Ge2 S1 Se3 (C2) was studied in GGA-PBE, where its E$_f$ equals -0.27 eV per atom.
Within PET-OMat-S (machine-learned potential), ZrVN2 (P-6m2) is found to have an E$_f$ of -1.28 eV per atom.